| crystal | symmetry | system | functional | remark | result |
|---|---|---|---|---|---|
| Mn5NiSn2N2 | I4/mmm | - | PBEsol | doubtful | volume 11 Å³/atom |
| Ta$_2$TiZrSi$_2$ | I4mm, no. 107 | - | PET-OMAD-S (machine-learned potential) | - | volume 17 Å³/atom |
| Pb4Zr3O10 | I4/mmm | on the lattice of Ba4Zr3O10 | HISS | - | lowest optical phonon at the zone centre (negative if imaginary) -134.9 cm⁻¹ |
| TaNbPd2 | P4/mmm | - | MACE-MPA-0 (machine-learned potential) | - | volume 16 Å³/atom |
| GaLaCO | R$\bar{3}$m, no. 166 | - | HSE06 | - | formation energy -1.2 eV/atom |
| NiCo$_2$YB | P4/mmm, no. 123 | lattice parameters set to YRh$_2$NiB values | r2SCAN+rVV10 | - | density of states within about 0.2 eV of the Fermi level 0.469 states/eV per atom; spin polarisation near the Fermi level 14.36 %; largest spin moment on one atom 1.650 μB |
| Ga$_2$CuPt$_2$ | P$\bar{3}$m1, no. 164 | - | PBEsol | - | lowest optical phonon at the zone centre (negative if imaginary) 79.78 cm⁻¹ |
| Mg3Ga | I4/mmm | - | PBEsol | - | lowest optical phonon at the zone centre (negative if imaginary) 122.3 cm⁻¹ |